GeSiN₂O in Pc, No. 7, Se replacing O (next to 1 Ge and 1 Si), 1 of 8 replaced by HSE06 -> computed widest gap in the density of states around EF 3.720 eV, computed highest occupied to lowest unoccupied eigenvalue gap 3.720 eV
Sn₄Sb₃Te in Cmmm, No. 65, neutral vacancy on the Sb sublattice (site 1 of 2), vs. pure elements, 32 atoms/cell by HSE06 (remark: doubtful: it includes the strain energy of another functional's geometry) -> ΔEf 0.81 eV
VPt3 in Pm-3m by WC -> N(E) within ~0.4 eV of EF 1.023 states/eV per atom, spin polarization around the Fermi energy 65.36 %, largest atomic spin magnetic moment 1.402 μB [measured: VPt3 (phase not stated): ordered moment = 1 μB (for V, 1.7 K, atomically ordered)]
HfTi₄MoN₆ in C2/m, No. 12 by r2SCAN -> N(E) within ~0.4 eV of EF 0.392 states/eV per atom
MnIn in P4/mmm, No. 123 by AM05 -> magnetic moment per atom 1.39 μB per atom
Ti3InS6 in P-3m1, O substituting for S (site 1 of 3), 1 in 24 by r2SCAN (remark: doubtful: it includes the strain energy of another functional's geometry) -> substitutional energy -2.00 eV
In3GaP4 in I-42m by PBEsol -> mean atomic volume 24.0 Å³ per atom
LiNi₂P₂ in I4/mmm, No. 139, neutral vacancy on the P sublattice, vs. pure elements, 25 atoms/cell by LDA (remark: doubtful: it includes the strain energy of another functional's geometry) -> ΔEf 2.93 eV